- As5 Ga6 N1 (P31m): HLE17 computed energy gap 0.00 eV